First-principles data

rhombohedral Li₂RhPtGa₄ (space group R-3m), Cᵢ⁰, 32-atom cell, from the pure elements | vdW-DF2 (remark: doubtful: it includes the strain energy of another functional's geometry) | formation enthalpy 3.5 eV
dhcp Al (space group P63/mmc), neutral Al vacancy (site 2 of 2), 48-atom cell, from the pure elements | PET-MAD-S 1.6 (machine-learned potential) | formation enthalpy 0.7 eV